Relaxed structures from a DFT study of interstitial Na at the threading edge (a-type) dislocation in GaN (P63mc)

They can include metastable forms and reference structures, such as a clean host or a free molecule. Learned potentials proposed many of the starting structures, and made any amorphous part.

The defect in the dipole's cell (Ga340N340Na, charge -1), relaxed in r2SCAN:
681
Lattice="27.1075 0 -0.0001 1.6682 27.6389 -0.0003 0 0 10.3674" pbc="T T T"
Ga 22.816 0.211 -0.001
Ga 26.22 0.367 0.001
Ga 2.52 0.554 0.002
Ga 5.913 0.71 0.001
Ga 0.723 3.1 0
Ga 4.14 3.298 0
Ga 7.599 3.475 0
Ga 21.161 8.379 0
Ga 24.295 8.407 0.001
Ga 27.407 8.522 0.003
Ga 3.333 8.73 0.002
Ga 19.641 11.182 0
Ga 22.711 11.156 0.003
Ga 25.771 11.245 0.004
Ga 1.671 11.45 0.002
Ga 21.182 13.919 0
Ga 24.231 13.958 0.005
Ga 27.225 14.174 0.003
Ga 3.084 14.446 0.002
Ga 6.111 14.615 0
Ga 22.719 16.623 0.007
Ga 25.682 16.889 0.007
Ga 1.54 17.161 0.006
Ga 4.571 17.339 0.004
Ga 7.644 17.41 0.002
Ga 10.718 17.376 -0.001
Ga 24.07 19.593 0.018
Ga 27.009 19.875 0.012
Ga 2.962 20.055 0.007
Ga 6.073 20.156 0.004
Ga 9.198 20.175 0.001
Ga 24.94 22.495 0.006
Ga 28.242 22.708 0.003
Ga 4.383 22.851 0.002
Ga 7.614 22.919 0
Ga 26.283 25.267 0.005
Ga 2.586 25.459 0.003
Ga 5.937 25.601 0.001
Ga 9.247 25.647 -0.001
Ga 21.231 19.153 0.051
N 18.036 8.449 1.948
N 21.162 8.387 1.949
N 27.408 8.533 1.949
N 14.945 8.593 1.946
N 3.339 8.749 1.941
N 11.93 8.811 1.935
N 6.163 9.156 1.893
N 9.116 9.198 1.887
N 19.647 11.202 1.941
N 22.708 11.173 1.943
N 16.614 11.341 1.941
N 25.761 11.262 1.944
N 1.66 11.466 1.942
N 13.623 11.549 1.938
N 4.59 11.781 1.927
N 10.691 11.831 1.922
N 7.635 11.928 1.92
N 21.187 13.952 1.933
N 24.214 13.987 1.937
N 18.181 14.085 1.934
N 27.209 14.185 1.941
N 15.2 14.302 1.937
N 3.064 14.465 1.939
N 12.226 14.529 1.934
N 6.101 14.63 1.935
N 9.181 14.65 1.933
N 22.7 16.697 1.925
N 19.722 16.809 1.925
N 25.681 16.879 1.937
N 16.76 17.052 1.934
N 1.531 17.175 1.946
N 4.566 17.35 1.943
N 13.768 17.259 1.936
N 7.643 17.418 1.942
N 10.724 17.387 1.939
N 21.25 19.498 1.868
N 24.153 19.538 1.928
N 18.37 19.794 1.932
N 27.047 19.884 1.949
N 15.369 19.99 1.93
N 2.98 20.062 1.948
N 12.305 20.12 1.941
N 6.079 20.159 1.947
N 9.198 20.178 1.946
N 25.134 22.514 1.946
N 17.204 22.65 1.933
N 14.022 22.808 1.945
N 15.873 25.411 1.949
N 19.442 0.158 1.959
N 22.808 0.165 1.971
N 16.026 0.338 1.96
N 26.224 0.338 1.965
N 2.522 0.525 1.965
N 12.641 0.524 1.96
N 5.912 0.692 1.969
N 9.263 0.695 1.968
N 17.815 2.931 1.96
N 21.131 2.878 1.959
N 24.454 2.926 1.964
N 0.725 3.072 1.964
N 14.447 3.092 1.961
N 4.14 3.268 1.968
N 11.046 3.29 1.966
N 7.596 3.469 1.981
N 19.519 5.632 1.956
N 22.77 5.622 1.957
N 16.254 5.722 1.958
N 26.045 5.694 1.96
N 2.266 5.85 1.964
N 12.936 5.894 1.962
N 5.684 6.121 1.975
N 9.524 6.169 1.973
N 24.296 8.414 1.95
N 20.28 22.517 1.978
N 28.303 22.707 1.952
N 4.403 22.844 1.954
N 7.617 22.912 1.953
N 10.824 22.899 1.951
N 22.782 24.987 1.984
N 19.252 25.233 1.956
N 26.309 25.246 1.968
N 2.598 25.437 1.962
N 5.94 25.583 1.961
N 9.243 25.633 1.96
N 12.541 25.571 1.956
Ga 21.665 21.406 2.109
Ga 19.465 2.006 2.585
Ga 22.794 2.014 2.591
Ga 16.095 2.166 2.589
Ga 26.172 2.168 2.594
Ga 2.469 2.356 2.597
Ga 12.709 2.358 2.592
Ga 5.898 2.543 2.599
Ga 9.295 2.549 2.597
Ga 21.14 4.718 2.59
Ga 17.866 4.77 2.589
Ga 24.42 4.763 2.593
Ga 0.637 4.901 2.595
Ga 14.553 4.921 2.59
Ga 4.029 5.095 2.6
Ga 11.17 5.122 2.596
Ga 7.59 5.327 2.635
Ga 19.579 7.47 2.593
Ga 22.737 7.459 2.594
Ga 25.892 7.528 2.596
Ga 16.44 7.558 2.592
Ga 1.907 7.668 2.598
Ga 13.343 7.71 2.593
Ga 4.935 7.878 2.598
Ga 10.342 7.919 2.593
Ga 21.169 10.219 2.594
Ga 24.26 10.246 2.596
Ga 18.089 10.284 2.593
Ga 15.049 10.433 2.592
Ga 27.327 10.368 2.597
Ga 3.231 10.584 2.594
Ga 12.057 10.646 2.588
Ga 6.148 10.947 2.591
Ga 9.143 10.98 2.588
Ga 19.648 13.028 2.591
Ga 22.71 12.995 2.593
Ga 25.766 13.089 2.595
Ga 16.627 13.178 2.589
Ga 1.664 13.301 2.594
Ga 13.643 13.391 2.587
Ga 4.625 13.592 2.595
Ga 10.674 13.638 2.591
Ga 7.646 13.724 2.593
Ga 21.183 15.763 2.59
Ga 24.243 15.8 2.592
Ga 18.168 15.915 2.584
Ga 27.239 16.013 2.596
Ga 15.202 16.147 2.586
Ga 3.095 16.292 2.597
Ga 6.121 16.447 2.595
Ga 12.215 16.355 2.589
Ga 9.178 16.466 2.593
Ga 22.726 18.498 2.58
Ga 19.72 18.634 2.581
Ga 25.684 18.699 2.6
Ga 16.808 18.904 2.578
Ga 1.509 19.012 2.599
Ga 13.807 19.097 2.584
Ga 4.552 19.178 2.596
Ga 7.644 19.245 2.593
Ga 10.74 19.216 2.59
Ga 18.72 21.632 2.551
Ga 26.78 21.708 2.6
Ga 15.579 21.824 2.566
Ga 2.833 21.89 2.592
Ga 6.026 21.99 2.591
Ga 9.219 22.01 2.589
Ga 12.405 21.953 2.584
Ga 20.88 24.227 2.568
Ga 24.638 24.288 2.591
Ga 17.511 24.463 2.556
Ga 28.059 24.521 2.589
Ga 14.173 24.637 2.578
Ga 4.302 24.673 2.59
Ga 7.603 24.746 2.59
Ga 10.88 24.734 2.586
Ga 22.783 26.874 2.583
Ga 19.357 27.051 2.57
Ga 26.22 27.071 2.592
Ga 15.964 27.237 2.583
Ga 2.526 27.263 2.593
Ga 5.915 27.421 2.593
Ga 12.591 27.41 2.588
Ga 9.257 27.476 2.591
Ga 7.652 8.44 2.718
Ga 23.834 21.324 2.695
N 21.142 4.737 4.549
N 17.869 4.791 4.548
N 14.56 4.943 4.549
N 19.582 7.472 4.54
N 22.736 7.463 4.541
N 25.887 7.529 4.54
N 16.449 7.555 4.537
N 1.891 7.662 4.536
N 13.366 7.699 4.531
N 4.905 7.855 4.526
N 10.381 7.892 4.52
N 7.658 8.151 4.512
N 21.169 10.212 4.536
N 24.265 10.237 4.537
N 18.085 10.272 4.534
N 15.045 10.415 4.532
N 27.336 10.352 4.536
N 3.243 10.565 4.532
N 12.051 10.627 4.527
N 6.165 10.903 4.509
N 9.131 10.939 4.504
N 19.641 13.011 4.528
N 22.715 12.981 4.531
N 25.783 13.069 4.533
N 16.615 13.158 4.528
N 1.684 13.28 4.534
N 13.629 13.368 4.529
N 4.644 13.566 4.526
N 10.661 13.614 4.522
N 7.649 13.701 4.52
N 21.182 15.737 4.519
N 24.259 15.773 4.523
N 18.16 15.894 4.519
N 27.255 15.992 4.534
N 15.194 16.124 4.528
N 3.11 16.27 4.535
N 12.204 16.334 4.529
N 6.128 16.43 4.531
N 9.174 16.45 4.529
N 22.717 18.447 4.491
N 19.764 18.607 4.499
N 25.675 18.676 4.531
N 16.832 18.88 4.52
N 1.508 18.992 4.542
N 13.811 19.078 4.531
N 4.554 19.166 4.54
N 7.644 19.235 4.538
N 10.74 19.203 4.535
N 18.821 21.6 4.544
N 15.608 21.809 4.531
N 12.414 21.949 4.541
N 6.025 21.991 4.547
N 9.221 22.01 4.544
N 17.515 24.481 4.533
N 14.173 24.65 4.545
N 10.879 24.746 4.549
N 19.363 27.093 4.541
N 15.962 27.268 4.549
N 19.464 2.039 4.553
N 22.799 2.044 4.556
N 16.096 2.199 4.551
N 26.175 2.201 4.555
N 2.471 2.39 4.559
N 12.707 2.39 4.556
N 5.899 2.567 4.568
N 9.292 2.571 4.567
N 24.42 4.785 4.55
N 0.633 4.926 4.552
N 4.025 5.124 4.562
N 11.175 5.148 4.559
N 7.593 5.337 4.593
N 23.695 21.286 4.595
N 26.745 21.702 4.559
N 2.825 21.889 4.55
N 20.952 24.267 4.561
N 24.637 24.318 4.563
N 28.059 24.543 4.557
N 4.302 24.691 4.554
N 7.603 24.76 4.552
N 22.789 26.915 4.558
N 26.225 27.105 4.558
N 2.53 27.296 4.556
N 5.918 27.447 4.558
N 12.587 27.433 4.554
N 9.256 27.496 4.557
Ga 19.441 0.18 5.181
Ga 22.802 0.187 5.181
Ga 16.036 0.36 5.181
Ga 26.218 0.366 5.186
Ga 12.649 0.547 5.181
Ga 2.52 0.554 5.186
Ga 5.913 0.71 5.185
Ga 9.269 0.71 5.183
Ga 17.816 2.949 5.179
Ga 21.13 2.893 5.18
Ga 24.452 2.945 5.182
Ga 0.721 3.099 5.184
Ga 14.453 3.112 5.18
Ga 4.139 3.298 5.184
Ga 11.05 3.317 5.181
Ga 7.599 3.475 5.184
Ga 19.52 5.637 5.179
Ga 22.768 5.628 5.181
Ga 16.26 5.728 5.177
Ga 26.04 5.703 5.18
Ga 2.259 5.861 5.177
Ga 12.947 5.9 5.172
Ga 5.686 6.143 5.173
Ga 9.523 6.196 5.168
Ga 18.038 8.439 5.182
Ga 21.161 8.38 5.183
Ga 24.294 8.407 5.185
Ga 27.405 8.521 5.186
Ga 14.952 8.577 5.182
Ga 3.333 8.729 5.186
Ga 11.942 8.788 5.18
Ga 6.199 9.1 5.165
Ga 9.092 9.142 5.159
Ga 19.642 11.188 5.184
Ga 22.71 11.159 5.186
Ga 25.77 11.246 5.187
Ga 16.606 11.324 5.182
Ga 1.672 11.447 5.186
Ga 13.615 11.528 5.179
Ga 4.613 11.754 5.18
Ga 10.675 11.803 5.177
Ga 7.639 11.904 5.177
Ga 21.184 13.93 5.185
Ga 24.228 13.966 5.188
Ga 18.168 14.067 5.18
Ga 27.227 14.169 5.188
Ga 15.186 14.285 5.179
Ga 3.085 14.444 5.186
Ga 12.211 14.509 5.181
Ga 6.112 14.615 5.184
Ga 9.177 14.635 5.182
Ga 22.716 16.656 5.182
Ga 19.711 16.772 5.18
Ga 25.691 16.876 5.19
Ga 16.753 17.045 5.178
Ga 1.543 17.159 5.188
Ga 13.762 17.244 5.181
Ga 4.574 17.338 5.188
Ga 7.646 17.409 5.186
Ga 10.722 17.375 5.183
Ga 24.113 19.577 5.182
Ga 18.407 19.789 5.181
Ga 27.021 19.874 5.188
Ga 15.395 19.978 5.181
Ga 2.97 20.055 5.191
Ga 12.318 20.112 5.182
Ga 6.077 20.156 5.188
Ga 9.203 20.175 5.185
Ga 24.988 22.484 5.201
Ga 17.265 22.651 5.184
Ga 28.264 22.711 5.186
Ga 14.057 22.808 5.179
Ga 4.392 22.853 5.187
Ga 7.618 22.919 5.185
Ga 10.838 22.903 5.182
Ga 22.802 25.028 5.185
Ga 19.254 25.266 5.181
Ga 26.29 25.264 5.186
Ga 15.889 25.425 5.177
Ga 2.589 25.461 5.186
Ga 5.939 25.602 5.185
Ga 9.248 25.647 5.183
Ga 12.552 25.583 5.179
Ga 21.294 19.28 5.349
Ga 20.34 22.593 5.333
N 19.442 0.157 7.15
N 22.81 0.168 7.147
N 16.027 0.34 7.142
N 26.223 0.334 7.148
N 2.521 0.523 7.148
N 12.642 0.523 7.145
N 17.815 2.931 7.143
N 21.132 2.878 7.144
N 24.456 2.926 7.145
N 0.725 3.071 7.147
N 14.446 3.092 7.144
N 19.519 5.632 7.14
N 22.77 5.622 7.141
N 16.253 5.722 7.141
N 26.046 5.693 7.143
N 2.266 5.85 7.148
N 12.936 5.894 7.145
N 18.036 8.448 7.131
N 21.162 8.386 7.133
N 24.296 8.413 7.134
N 27.409 8.533 7.133
N 14.945 8.592 7.129
N 3.338 8.75 7.125
N 11.93 8.811 7.119
N 6.163 9.156 7.077
N 9.116 9.198 7.07
N 19.646 11.199 7.124
N 22.708 11.17 7.126
N 16.613 11.34 7.124
N 25.762 11.259 7.127
N 1.659 11.468 7.126
N 13.622 11.55 7.121
N 4.59 11.782 7.111
N 10.69 11.831 7.106
N 7.635 11.928 7.103
N 21.187 13.944 7.117
N 24.218 13.979 7.119
N 18.178 14.081 7.116
N 27.207 14.189 7.126
N 15.199 14.303 7.12
N 3.063 14.467 7.123
N 12.225 14.529 7.118
N 6.101 14.631 7.119
N 9.18 14.65 7.117
N 22.708 16.672 7.102
N 19.717 16.794 7.104
N 25.673 16.888 7.124
N 16.76 17.055 7.116
N 1.527 17.178 7.128
N 13.768 17.261 7.12
N 4.563 17.351 7.127
N 7.642 17.419 7.125
N 10.724 17.388 7.123
N 21.282 19.52 7.149
N 24.111 19.53 7.107
N 18.382 19.785 7.091
N 27.025 19.885 7.131
N 15.38 19.99 7.119
N 2.97 20.063 7.132
N 12.309 20.12 7.125
N 6.075 20.159 7.131
N 9.199 20.178 7.129
N 17.252 22.639 7.119
N 28.272 22.704 7.14
N 4.393 22.842 7.139
N 14.042 22.802 7.129
N 7.615 22.91 7.138
N 10.829 22.897 7.135
N 22.822 25.006 7.142
N 19.239 25.246 7.127
N 2.594 25.433 7.146
N 15.877 25.405 7.137
N 5.938 25.581 7.145
N 9.243 25.631 7.144
N 12.543 25.568 7.14
N 5.912 0.691 7.153
N 9.263 0.693 7.151
N 4.14 3.267 7.152
N 11.046 3.289 7.15
N 7.596 3.469 7.165
N 5.684 6.121 7.159
N 9.524 6.168 7.156
N 20.445 22.508 7.168
N 25.026 22.5 7.159
N 26.302 25.233 7.152
Ga 19.75 18.638 7.741
Ga 19.464 2.008 7.774
Ga 22.797 2.016 7.775
Ga 16.094 2.166 7.775
Ga 26.172 2.166 7.778
Ga 2.469 2.355 7.781
Ga 12.709 2.357 7.777
Ga 5.898 2.543 7.783
Ga 9.295 2.548 7.781
Ga 21.14 4.718 7.775
Ga 17.866 4.77 7.774
Ga 24.421 4.764 7.776
Ga 0.637 4.9 7.778
Ga 14.553 4.921 7.774
Ga 4.029 5.095 7.784
Ga 11.17 5.122 7.78
Ga 7.59 5.327 7.819
Ga 19.579 7.469 7.776
Ga 22.737 7.459 7.778
Ga 25.893 7.527 7.779
Ga 16.439 7.557 7.776
Ga 1.907 7.667 7.781
Ga 13.343 7.71 7.777
Ga 4.935 7.878 7.781
Ga 10.342 7.919 7.777
Ga 21.169 10.218 7.777
Ga 24.261 10.245 7.779
Ga 18.088 10.283 7.776
Ga 15.049 10.432 7.775
Ga 27.328 10.367 7.78
Ga 3.231 10.585 7.777
Ga 12.057 10.646 7.772
Ga 6.147 10.947 7.775
Ga 9.143 10.98 7.772
Ga 19.646 13.025 7.773
Ga 22.711 12.992 7.776
Ga 25.768 13.085 7.779
Ga 16.625 13.176 7.771
Ga 1.663 13.304 7.778
Ga 13.642 13.391 7.771
Ga 4.624 13.593 7.778
Ga 10.674 13.639 7.775
Ga 7.646 13.724 7.776
Ga 21.18 15.756 7.766
Ga 24.243 15.79 7.775
Ga 18.166 15.912 7.762
Ga 27.235 16.019 7.78
Ga 15.203 16.148 7.769
Ga 3.091 16.294 7.78
Ga 6.119 16.448 7.779
Ga 12.215 16.356 7.774
Ga 9.177 16.467 7.777
Ga 22.687 18.47 7.763
Ga 25.668 18.7 7.79
Ga 16.826 18.907 7.769
Ga 1.497 19.015 7.782
Ga 13.813 19.099 7.771
Ga 4.547 19.179 7.78
Ga 7.642 19.246 7.777
Ga 10.742 19.217 7.774
Ga 18.815 21.6 7.776
Ga 26.751 21.704 7.787
Ga 15.612 21.822 7.772
Ga 2.818 21.889 7.778
Ga 6.021 21.989 7.775
Ga 9.221 22.01 7.773
Ga 12.415 21.952 7.769
Ga 20.933 24.283 7.782
Ga 24.623 24.306 7.793
Ga 17.524 24.454 7.764
Ga 28.055 24.522 7.778
Ga 14.177 24.633 7.766
Ga 4.3 24.672 7.775
Ga 7.602 24.745 7.774
Ga 10.881 24.733 7.771
Ga 22.791 26.884 7.78
Ga 19.355 27.049 7.787
Ga 26.218 27.067 7.775
Ga 15.967 27.233 7.77
Ga 2.526 27.261 7.777
Ga 5.915 27.42 7.777
Ga 12.592 27.408 7.772
Ga 9.257 27.475 7.775
Ga 7.652 8.44 7.901
Ga 23.829 21.22 7.878
N 19.462 2.046 9.737
N 22.811 2.065 9.738
N 16.092 2.201 9.736
N 26.178 2.204 9.738
N 2.472 2.39 9.742
N 12.707 2.388 9.74
N 21.142 4.739 9.733
N 17.867 4.792 9.732
N 24.425 4.792 9.733
N 0.634 4.927 9.736
N 14.558 4.943 9.733
N 4.026 5.125 9.745
N 11.174 5.147 9.743
N 19.582 7.472 9.724
N 22.737 7.463 9.725
N 25.888 7.531 9.724
N 16.448 7.554 9.721
N 1.892 7.662 9.719
N 13.364 7.698 9.715
N 4.905 7.856 9.709
N 10.38 7.891 9.704
N 7.657 8.151 9.696
N 21.169 10.21 9.719
N 24.266 10.237 9.721
N 18.084 10.269 9.718
N 15.041 10.41 9.716
N 27.337 10.353 9.72
N 3.242 10.566 9.716
N 12.048 10.624 9.71
N 6.165 10.903 9.692
N 9.13 10.939 9.688
N 19.638 13.003 9.712
N 22.717 12.977 9.714
N 16.606 13.146 9.711
N 25.785 13.067 9.716
N 1.682 13.284 9.718
N 13.622 13.362 9.712
N 4.642 13.567 9.709
N 10.658 13.613 9.705
N 7.647 13.701 9.703
N 21.177 15.724 9.702
N 24.264 15.764 9.707
N 18.136 15.864 9.7
N 27.247 16.002 9.718
N 15.177 16.107 9.71
N 3.106 16.272 9.718
N 12.197 16.332 9.712
N 6.125 16.43 9.715
N 9.171 16.45 9.713
N 22.731 18.409 9.681
N 19.682 18.534 9.669
N 25.642 18.702 9.717
N 16.788 18.837 9.708
N 1.495 18.995 9.724
N 13.796 19.075 9.714
N 4.548 19.167 9.723
N 7.64 19.236 9.721
N 10.733 19.204 9.719
N 23.555 21.314 9.716
N 18.7 21.482 9.669
N 26.702 21.698 9.738
N 15.587 21.814 9.724
N 2.809 21.888 9.733
N 6.018 21.991 9.73
N 9.215 22.011 9.727
N 12.404 21.951 9.724
N 17.541 24.471 9.73
N 21.038 24.526 9.666
N 28.053 24.542 9.742
N 4.3 24.69 9.738
N 10.879 24.747 9.733
N 14.175 24.652 9.73
N 7.601 24.76 9.735
N 22.83 26.981 9.747
N 19.348 27.096 9.744
N 26.231 27.11 9.74
N 2.53 27.295 9.74
N 15.963 27.263 9.734
N 5.917 27.446 9.741
N 12.587 27.433 9.738
N 9.256 27.496 9.741
N 5.899 2.567 9.751
N 9.292 2.57 9.75
N 7.594 5.337 9.777
Na 20.97 22.23 9.779
N 24.623 24.335 9.759
Ga 19.439 0.175 10.349
Ga 6.199 9.1 10.348
Ga 9.092 9.142 10.343
Ga 18.357 19.778 10.346
Ga 17.336 22.611 10.334
Ga 19.352 25.196 10.347
Ga 16.04 0.351 10.362
Ga 12.652 0.542 10.363
Ga 9.269 0.709 10.366
Ga 17.813 2.947 10.361
Ga 21.131 2.893 10.362
Ga 24.458 2.954 10.366
Ga 14.453 3.111 10.363
Ga 11.051 3.316 10.364
Ga 19.52 5.636 10.363
Ga 22.769 5.629 10.364
Ga 16.259 5.727 10.36
Ga 26.042 5.706 10.364
Ga 2.26 5.862 10.361
Ga 12.946 5.899 10.356
Ga 5.686 6.143 10.356
Ga 9.523 6.195 10.352
Ga 18.037 8.437 10.366
Ga 14.95 8.574 10.365
Ga 11.941 8.786 10.364
Ga 16.602 11.316 10.366
Ga 13.613 11.525 10.363
Ga 4.613 11.754 10.364
Ga 10.673 11.803 10.36
Ga 7.639 11.904 10.36
Ga 18.158 14.047 10.364
Ga 15.18 14.275 10.362
Ga 12.209 14.508 10.364
Ga 9.175 14.635 10.365
Ga 19.683 16.723 10.363
Ga 16.734 17.024 10.359
Ga 13.756 17.243 10.362
Ga 15.384 19.981 10.352
Ga 12.311 20.115 10.364
Ga 14.054 22.808 10.357
Ga 10.833 22.904 10.364
Ga 22.755 25.083 10.36
Ga 15.912 25.411 10.353
Ga 12.555 25.583 10.362
